Crystal; System; Functional; Remark; Highest stable charge [e]
tetragonal GeO2; In_{Ge}; DD-RSH-CAM; "a further charge may be stable; this method missed its lab check"; 1
bixbyite Dy2O3; Ce_{Dy}, Wyckoff 8a site, 6-fold coordinated by O, mean neighbour distance 2.28 Å; r2SCAN with HSE06 band edges; not checked against measurements; 1